Computed values

[RPBE] S impurity at the Σ9 (221)[1-10] symmetric tilt grain boundary in face-centered cubic Cu, solute coverage of one atom per 0.77 nm² (remark: only its sign in r2SCAN was checked against measurements): Rice-Wang change in the work of separation per solute atom (negative if embrittling) (solute left where the cleavage finds it) = -1.25 eV
[r2SCAN meta-GGA] Mn substituting for Cu at the coincidence interface of Al-terminated θ-CuAl2(001) with O-terminated α-quartz SiO2(0001), one solute atom per 1.08 nm², matched at 3:5 surface cells, rotated by 15°, SiO2 strained by 3.5% and -0.4% (remark: this method missed its lab check; an idealized interface, with no sites tried inside the SiO2; the partner has distorted; the conductor would break within itself first; the fracture surfaces are metastable; the bare oxygen-rich face may have a lower form): Rice-Wang change in the work of separation per solute atom (negative if embrittling) (solute on the CuAl2 fracture surface) = 0.32 eV, change in the work of separation per area (solute on the CuAl2 fracture surface) = 0.05 J/m²
[r2SCAN meta-GGA] interstitial O at the Σ3 (111)[1-10] symmetric tilt grain boundary in CsCl-type RuAl, one solute atom per 0.62 nm² (remark: not checked against measurements; the fracture surfaces are metastable): Rice-Wang change in the work of separation per solute atom (negative if embrittling) (solute at its most stable site on either fracture surface) = -1.33 eV, change in the work of separation per area (solute at its most stable site on either fracture surface) = -0.35 J/m², free-surface segregation energy from an interstitial site in bulk RuAl (negative if bound) (solute at its most stable site on either fracture surface) = -1.95 eV
[DFT (PBEsol)] F interstitial at the (110) twin boundary in MnP-type NiSi, solute coverage of one atom per 0.68 nm² (remark: not checked against measurements; the fracture surfaces are metastable): Rice-Wang change in the work of separation per solute atom (negative if embrittling) (solute at its most stable site on either fracture surface) = -4.11 eV
[RPBE] Ta at the Mo/TiN coincidence phase boundary, (110) plane of Mo against the Ti-terminated (111) plane of TiN, solute coverage 1 atom per 0.98 nm², 14:13 coincidence cell, 0.8° rotation, TiN strained 0.2% and -2.7% (remark: the same calculation in r2SCAN missed its lab check; an idealized interface, with no sites tried inside the TiN): Rice-Wang change in the work of separation per solute atom (negative if embrittling) (solute on the Mo fracture surface) = -0.08 eV
[DFT (PBEsol)] B at the bcc Mo Σ9 (221)[1-10] symmetric tilt GB, solute coverage of one atom per 0.89 nm² (remark: only its sign in r2SCAN was checked against measurements): Rice-Wang change in the work of separation per solute atom (negative if embrittling) (solute at its most stable site on either fracture surface) = 0.66 eV
[RPBE+D4] Al solute at the Cu(111)∥BLG coincidence-lattice interface, 1 solute atom/0.66 nm², supercell matching 12:13 surface cells, rotation θ = 16.1°, ε(graphene) = -1.5%, -1.5% (remark: the same calculation in r2SCAN missed its lab check; an idealized interface, with no sites tried inside the graphene): Rice-Wang change in the work of separation per solute atom (negative if embrittling) (solute on the graphene fracture surface) = 3.80 eV
[DFT (PBEsol)] N-doped Σ7 (21-30)[0001] symmetric tilt grain boundary of hcp Ru, solute coverage of one atom per 0.61 nm² (remark: only its sign in r2SCAN was checked against measurements; a lower, rearranged form isn't counted; the host has moments that may be an artifact): Rice-Wang change in the work of separation per solute atom (negative if embrittling) (solute at its most stable site on either fracture surface) = -1.07 eV